According to DFT (PBE), CsCl-type RuTi (at 1.5 GPa) has a density of states within about 0.2 eV of the Fermi level of 0.258 states/eV per atom, a mean Fermi velocity of 7.107 10⁵ m/s, a Drude plasma energy (mean over directions) of 4.800 eV and a resistivity times mean free path, ρλ (mean over directions) of 15.10 10⁻¹⁶ Ω m².
According to PBE+D2, C (Fd-3m) (-0.8% uniaxial strain along [001]) has an electron effective mass of 0.40 m_e. Measurements on unstrained C (diamond, Fd-3m) find an electron mass of 0.386 m_e (single crystal, conductivity, time-resolved cyclotron resonance).
According to r2SCAN meta-GGA, N4RuZr3 (I4/mmm) has a volume of 12 Å³/atom.
According to DFT (PBEsol), MgIn2GeN4 (I-4) (remark: without LO-TO splitting) has a highest zone-center phonon of 676 cm-1.
According to DFT (PBEsol), zinc-blende BeSe (F-43m) (at 12 GPa) has a lattice constant a of 4.940 Å, a density of 4.847 g/cm³, a mean distance to the nearest neighbour of 2.139 Å, a shortest distance from Be to its first shell of neighbours of 2.139 Å, a longest distance from Be to its first shell of neighbours of 2.139 Å and a change in volume of -11.25 %. In the lab, BeSe (sphalerite, F-43m) at ambient pressure shows a density of 4.315 g/cm³. In the lab, BeSe (zincblende, F-43m) at ambient pressure shows a = 5.11 Å.
At the DFT (PBEsol) level, CHfN2Zr2 (I4mm) shows a calculated band gap of 0.0 eV.
According to SevenNet-l3i5 (machine-learned potential), AuCu3-type In3Y has a lowest optical phonon at the zone centre (negative if imaginary) of 59.61 cm⁻¹.
At the AM05 level, LiN3 (R-3m) shows a volume of 11 Å³/atom.